Crystal & Case & Theory & Remark & Electron collisional ionisation rate coefficient in a Maxwellian plasma with kT_e = 2 eV [m³/s] & Electron collisional ionisation rate coefficient in a Maxwellian plasma with kT_e = 3 eV [m³/s] & Electron collisional ionisation rate coefficient in a Maxwellian plasma with kT_e = 5 eV [m³/s] & Electron collisional ionisation rate coefficient in a Maxwellian plasma with kT_e = 10 eV [m³/s] \\
\hline
gaseous Cr(PF3)3 & name: tris(trifluorophosphine)chromium & binary-encounter-Bethe (BEB) theory on Hartree-Fock orbitals with an ωB97M-V threshold & not checked against measurements; Hartree-Fock's electronic state may differ from DFT's; a ground state's spin is unsure & 5.3e-16 & 2.8e-15 & 1.5e-14 & 8.5e-14 \\
gaseous SiH2Et2 & name: diethylsilane & binary-encounter-Bethe (BEB) theory on Hartree-Fock orbitals with an ωB97M-V threshold & not checked against measurements & 2.4e-16 & 2.3e-15 & 1.7e-14 & 9.9e-14 \\
gaseous Hf(NMe2)3(OMe) & name: tris(dimethylamido)(methoxo)hafnium & binary-encounter-Bethe (BEB) theory on Hartree-Fock orbitals with an ωB97M-V threshold & not checked against measurements; Hartree-Fock's electronic state may differ from DFT's & 1e-15 & 6.8e-15 & 4.1e-14 & 2.1e-13 \\
gaseous VH4 & name: vanadium tetrahydride & binary-encounter-Bethe (BEB) theory on Hartree-Fock orbitals with an ωB97M-V threshold & not checked against measurements; Hartree-Fock's electronic state may differ from DFT's & 1.4e-16 & 1.2e-15 & 8.2e-15 & 4.2e-14 \\
gaseous AsF3 & name: arsenic trifluoride & binary-encounter-Bethe (BEB) theory on Hartree-Fock orbitals with an ωB97M-V threshold & not checked against measurements & 1.9e-17 & 2.6e-16 & 2.7e-15 & 2.2e-14 \\
gaseous Si(CH2tBu)F3 & name: trifluoro(neopentyl)silane & binary-encounter-Bethe (BEB) theory on Hartree-Fock orbitals with an ωB97M-V threshold & not checked against measurements & 1.2e-16 & 1.5e-15 & 1.3e-14 & 9e-14 \\
gaseous AlH2(OSiMe3) & name: dihydrido(trimethylsiloxo)aluminium & binary-encounter-Bethe (BEB) theory on Hartree-Fock orbitals with an ωB97M-V threshold & not checked against measurements & 2.8e-16 & 2.6e-15 & 2e-14 & 1.1e-13 \\
gaseous AsH2(OMe) & name: methoxyarsine & binary-encounter-Bethe (BEB) theory on Hartree-Fock orbitals with an ωB97M-V threshold & not checked against measurements & 1.9e-16 & 1.6e-15 & 1.1e-14 & 5.8e-14 \\
gaseous SbF4 & name: antimony tetrafluoride & binary-encounter-Bethe (BEB) theory on Hartree-Fock orbitals with an ωB97M-V threshold & not checked against measurements & 2.2e-17 & 2.7e-16 & 3e-15 & 2.5e-14 \\
gaseous MeCp & name: methylcyclopentadienyl radical & binary-encounter-Bethe (BEB) theory on Hartree-Fock orbitals with an ωB97M-V threshold & not checked against measurements; its ionization threshold is unsure & 5.6e-16 & 3.5e-15 & 1.9e-14 & 9.4e-14 \\
gaseous GaF(NH2) & name: amidofluorogallium & binary-encounter-Bethe (BEB) theory on Hartree-Fock orbitals with an ωB97M-V threshold & not checked against measurements & 1.5e-16 & 1.2e-15 & 7.2e-15 & 3.8e-14 \\
gaseous Ta(NMe2)5 & name: pentakis(dimethylamido)tantalum (PDMAT) & binary-encounter-Bethe (BEB) theory on Hartree-Fock orbitals with an ωB97M-V threshold & not checked against measurements; Hartree-Fock's electronic state may differ from DFT's & 1.5e-15 & 9.8e-15 & 5.7e-14 & 2.9e-13 \\